Computed values

Task: estimate the DFT (r2SCAN) result for aluminium antimonate [P3_121, No. 152].
Answer: volume per atom 15 Å³/atom

Q: What does DFT-PBE give for CoAl3 [Pm-3m] (+3% uniaxial strain along [111])?
A: The volume per atom is 14 Å³/atom.